Calculated properties

* Ge/In0.0625Al0.9375As0.75P0.125Sb0.125 heterojunction, (110) orientation, at the in-plane lattice constant of GaAs: HSE06 + spin-orbit coupling (remark: this method failed a lab check: barrier for electrons) electron barrier from the first layer into the second -0.0599 eV
* P-6m2 NbN(10-10) on top of F-43m GaSb(110): r2SCAN+rVV10 (remark: this method failed a lab check: work of separation) work of separation 0.828 J/m²
* R-3m LiRhO2(0001)/Fd-3m Si(110) interface: r2SCAN+rVV10 with HSE06 band edges valence offset (film less substrate) -1.72 eV, conduction offset (film less substrate) 0.549 eV
* Pa-3 MgSe2(110) on top of Fm-3m CaF2(110): r2SCAN+rVV10 work of separation 0.778 J/m², shortest distance across 1.91 Å, interface dipole 2.53 eV
* amorphous BScO3 on 4H-SiC: r2SCAN with hybrid band edges (remark: a learned potential made the glass; this method failed a lab check: barrier for electrons) electron barrier 1.55 eV
* Pm-3m MgAu(111) on top of C2/c LaNbO4(22-1): r2SCAN+rVV10 (remark: this method failed a lab check: work of separation) work of separation 1.06 J/m²
* Pnma PtSi(100) on top of Pnma Sr2Si(010): r2SCAN+rVV10 (remark: this method failed a lab check: work of separation) work of separation 2.37 J/m²
* PtSe2/antimonene van der Waals heterostructure: r2SCAN+rVV10 binding energy 13.1 meV/Å², spacing 3.58 Å, interface dipole 0.133 eV
* P21/c La2Si2O7(001) on top of P63mc BeO(10-10): r2SCAN+rVV10 work of separation 1.32 J/m², shortest distance across 1.66 Å, interface dipole -1.21 eV
* Au3Ni on top of amorphous SiO2: r2SCAN with HSE06 band edges (remark: a learned potential made the glass; doubtful) hole barrier 4.33 eV
* CuOs on amorphous Al2O3: r2SCAN with HSE06 band edges (remark: a learned potential made the glass; doubtful) hole barrier 4.14 eV
* P-62m Pt2Ge(10-11) on top of Im-3m W(110), fit 2: r2SCAN+rVV10 work of separation 4.33 J/m², shortest distance across 2.57 Å, contact potential 0.0904 eV
* Cmcm CaAg(010) on top of R-3m Bi2Se3(0001): r2SCAN+rVV10 (remark: this method failed a lab check: work of separation) work of separation 1.37 J/m²
* Fm-3m Th(100) on top of Pmc21 InGaN2(100) [wurtzite (11-20)]: r2SCAN+rVV10 shortest distance across 2.19 Å, interface dipole -0.332 eV
* Pnnm FeAs2(010) on I-42d CuGaSe2(103): r2SCAN+rVV10 work of separation 0.793 J/m², shortest distance across 2.38 Å, interface dipole -0.460 eV
* Fe3Co2Al3 [R3m]: DFT (r2SCAN) volume 12 Å³ per atom